Computed values

orthorhombic La-Pt-Pd compound La₂PtPd₂(1 0 0) slab (Immm), 12.4 Å film by r2SCAN meta-GGA => surface energy 1.20 J/m2
tetragonal Ta-Pd-Cu compound TaPd₂Cu(1 1 0) slab (P4/mmm), 10.0 Å film by MACE-MPA-0 (machine-learned potential) => surface energy 1.76 J/m2
hexagonal VS (vanadium sulfide) (P6̄m2), (112̄0) slab, 7.8 Å film by DFT (PBEsol) => surface energy 1.63 J/m2
monoclinic VPd₂NiGe₂ (vanadium palladium nickel germanide) (P2₁/m), (0 0 1) slab, 7.2 Å film by PBEsol+SOC => surface energy 1.97 J/m2
tetragonal FrInO₂ (francium indium oxide) (I4̄2d), (1 1 0) slab, 20.2 Å film by r2SCAN meta-GGA => surface energy 0.76 J/m2
Pd4AuCu (P4/mmm), (101) surface, 10.7 Å film by PET-OMat-S (machine-learned potential) => surface energy 1.44 J/m2
monoclinic Y₆GeTe₃Se₂(0 1 0) slab (C2/m), 18.6 Å film by DFT (PBEsol) => surface energy 0.87 J/m2
monoclinic Y₆Bi₅Te (yttrium bismuth telluride) (C2/m), (0 1 0) slab, 19.8 Å film by r2SCAN meta-GGA => surface energy 1.07 J/m2